| compound | symmetry | case | method | result |
|---|---|---|---|---|
| AlIn2P3 | #119 | - | r2SCAN+rVV10 | V/N 23.6 Å³ per atom |
| RhTmGe | #62 | - | r²SCAN | G 63 GPa; tensile modulus 164 GPa |
| V2Ti2C3 | #166 | - | r²SCAN | density ρ 5.29 g/cm3; crystal binding energy relative to isolated atoms 6.74 eV/atom; electronic DOS g(EF) 0.271 per eV per atom |
| N2O | #62 | - | rev-vdW-DF2 | highest zone-centre vibrational wavenumber excluding the longitudinal-optical (LO) shift 2312 cm^-1 |
| In2Na2GeS6 | #9 | - | BSE on r2SCAN | S K-edge linear dichroism 0.38 Mb; Bethe-Salpeter exciton binding energy Eb of the first S 1s absorption peak 0.7 eV |
| CrHgTeO6 | #15 | - | HSE | phonon mean free path at 50% cumulative lattice thermal conductivity at 300 K (BTE, HSE06) 21.9 nm; relative weight of the four-phonon channel in the scattering of phonons that carry heat, from HSE06-based Boltzmann transport at 300 K 10.0 % |
| Mo2TiC2 | #15 | - | r²SCAN | ΔEf -0.41 eV/atom |
| Ti4N | #65 | - | r2SCAN, from the Fermi surface | mean plasma energy ħω_p 2.72 eV |
| ordered BeGe0.5Si0.5As2 | #82 | - | ensemble Monte Carlo (on r2SCAN's valleys corrected by HSE06) | drift velocity of electrons in an electric field of 100 kV/cm 0.75 10⁷ cm/s |
| Ba4CaCu2O9C | #38 | - | BSE on r2SCAN | O K-edge linear dichroism 2.68 Mb; Bethe-Salpeter exciton binding energy Eb of the first O 1s absorption peak -0.9 eV |
| AlMnRh2 | #225 | - | r2SCAN, with independent particles | k (film, λ = 193 nm) 1.68; film refractive index at 193 nm 1.32 |
| Pr4SnBi2 | I-42d | (211) surface | r2SCAN+rVV10 | surface energy per unit area 1.03 J m-2 |